Task: estimate the LAK result for BiSSbTe2 in Cm.
Answer: electron effective mass 0.16 m_e

Task: estimate the DFT (LDA) result for O9Pb3SnTiZr in Pm (remark: doubtful).
Answer: electron effective mass 3.05 m_e

Q: What does r2SCAN+D3(BJ) give for Ge2O8SiSn in Imm2?
A: The electron effective mass is 0.28 m_e.

Q: What does rSCAN give for a sheet of Hf3SSe5 in R3 (1 layer)?
A: The electron effective mass is 0.38 m_e.

Task: estimate the rev-vdW-DF2 result for CdMg2ZnTe4 in Pm.
Answer: electron effective mass 0.13 m_e

Task: estimate the r2SCAN+rVV10 result for a two-dimensional (2D) nanosheet of boron nitride in P-6m2 (2 layers).
Answer: electron effective mass 0.48 m_e

Task: estimate the PBE+D3(BJ) result for a two-dimensional (2D) nanosheet of Bi2SSb2SeTe4 in Cm (2 layers).
Answer: electron effective mass 0.11 m_e

Task: estimate the WC result for As4Ga5P in R3m.
Answer: electron effective mass 0.05 m_e

Q: What does TASK give for Mg5Se6Te2Zn3 in P1?
A: The electron effective mass is 0.27 m_e.

Task: estimate the AM05 result for CdMg3O4 in P3m1.
Answer: electron effective mass 0.30 m_e

Q: What does r2SCAN+D3(BJ) give for Bi3SbTe6 in Pm?
A: The electron effective mass is 0.12 m_e.

Q: What does GLLB-SC give for a two-dimensional (2D) nanosheet of MoSeTe in Pmma (2 layers)?
A: The electron effective mass is 0.68 m_e.

Task: estimate the DFT (LDA) result for Ag5PS4 in Cmc2_1.
Answer: electron effective mass 0.24 m_e

Task: estimate the r2SCAN+D3(BJ) result for a sheet of ZrSn2S6 in C2/m (1 layer).
Answer: electron effective mass 0.71 m_e

Q: What does DFT-PBEsol give for NbNO in C2/m (remark: doubtful)?
A: The electron effective mass is 1.46 m_e.

Q: What does WC give for AsCa2Cd2I2Sb in Fmm2?
A: The electron effective mass is 0.22 m_e.

Q: What does DFT (LDA) give for As3PPd2 in P1 (remark: doubtful: the gap is so narrow that the bands may be inverted)?
A: The electron effective mass is 0.23 m_e.

Q: What does DFT (LDA) give for Zn6Ga2AlBN8 in P1?
A: The electron effective mass is 0.26 m_e.

Task: estimate the r2SCAN+rVV10 result for MgPbO2 in P4mm.
Answer: electron effective mass 0.42 m_e

Q: What does DFT (LDA) give for Zn5SSe2Te2 in Cm?
A: The electron effective mass is 0.07 m_e.

Task: estimate the PW91 result for AlGaInS6Sc in R3 (remark: doubtful).
Answer: electron effective mass 0.79 m_e

Q: What does DFT-PBEsol give for AlAsGa3In2P5 in Cm?
A: The electron effective mass is 0.12 m_e.

Task: estimate the PBEsol+D3 result for a two-dimensional (2D) nanosheet of 4H-tin disulfide in P6_3mc (2 layers).
Answer: electron effective mass 0.35 m_e

Q: What does vdW-DF-C09 give for CaO12Sr3W2Zn2 in P1 (remark: doubtful)?
A: The electron effective mass is 1.96 m_e.

Task: estimate the DFT (LDA) result for a sheet of PtS2 in P-3m1 (2 layers).
Answer: electron effective mass 0.36 m_e

Q: What does DFT-PBE give for Al2N7Sc4Y in Cm?
A: The electron effective mass is 0.28 m_e.

Task: estimate the DFT (r2SCAN) result for a two-dimensional (2D) nanosheet of Hf2S10Zr3 in C2/m (2 layers) (remark: doubtful: differences from other cells or methods may come from unequal k-meshes, smearings or other settings).
Answer: electron effective mass 0.54 m_e

Task: estimate the DFT-PBE result for Al6Ga3In2P12Sc in P1.
Answer: electron effective mass 0.32 m_e

Q: What does rSCAN give for C2Ge2Mg2SSe in Fmm2?
A: The electron effective mass is 0.36 m_e.

Task: estimate the DFT-PBEsol result for sodium tetrachlorobismuthate in C2/m (remark: doubtful).
Answer: electron effective mass 0.84 m_e

Task: estimate the DFT (r2SCAN) result for Na4Zn3HgAs4 in I-42m.
Answer: electron effective mass 0.09 m_e

Q: What does DFT (r2SCAN) give for HfO16Si2Zr5 in I-4m2?
A: The electron effective mass is 2.70 m_e.